DFT results

Crystal; Symmetry; Theory; Static dielectric constant
CdCsTbTe3; Cmcm, orthorhombic; r2SCAN and r2SCAN+rVV10; 12
ordered MgTe0.5S0.5; R3m, rhombohedral; r2SCAN and r2SCAN+rVV10; 7